Q: What does rev-vdW-DF2 give for P_ad on Mo(110)?
A: The shortest interfacial P–Mo bond, adsorbate P to surface Mo is 2.38 angstrom.